Calculated properties

| crystal | symmetry | system | functional | remark | E_vac − E_CBM [eV] |
|---|---|---|---|---|---|
| (110)-oriented Hf3GeO8 surface | P-43m | outermost layer 2 O, subsurface 2 Hf, from the bulk band edges | r²SCAN | - | 2.2 |
| (100)-oriented alpha-potassium bifluoride surface | - | outermost layer F, subsurface KH, from the bulk band edges | HSE06 | - | 0.4 |
| (010)-oriented triclinic samarium borate surface | - | outermost layer O, subsurface O and SmB, from the bulk band edges | r²SCAN | 4f levels left out | 1.8 |
| (101)-oriented GaIn3Sb4 surface | I-42m | outermost layer Sb, subsurface In, from the bulk band edges | HSE06 | - | 4.1 |
| (11-20)-oriented rhombohedral perovskite lanthanum aluminate surface | - | outermost layer 2 O, subsurface O, from the bulk band edges | HSE06 | - | 2.2 |
| (10-1)-oriented NiCaH3BP2O10 surface | C2/c | outermost layer O (out of 3 O), subsurface PO, H, 2 O (out of 3 O) and O, from the bulk band edges | HSE06 | - | 4.0 |
| CrO3 (chromium trioxide) | Ama2 | (010) face, outermost layer O, subsurface O, from the bulk band edges | r2SCAN+rVV10 | - | 6.5 |
| (11-20)-oriented delafossite cuprous chromite surface | - | outermost layer CuCrO2, subsurface CuCrO2, from the bulk band edges | HSE06 | - | 2.0 |
| (101)-oriented Au5Rb7O2 surface | Immm | outermost layer half a layer of Rb, subsurface Au, from the bulk band edges | HSE06 | - | 1.5 |
| (101)-oriented In2GeTe surface | I-42d | outermost layer half a layer of In, subsurface Te, from the bulk band edges | r2SCAN+rVV10 | - | 4.5 |
| (10-11)-oriented calcite calcium carbonate surface | - | outermost layer half a layer of CaO2, subsurface CO, from the bulk band edges | r²SCAN | - | 0.6 |
| LiDyP4O12 (lithium dysprosium tetraphosphate) | C2/c | (001) face, outermost layer O, subsurface 2 O, from the bulk band edges | HSE06 | 4f levels left out | 1.0 |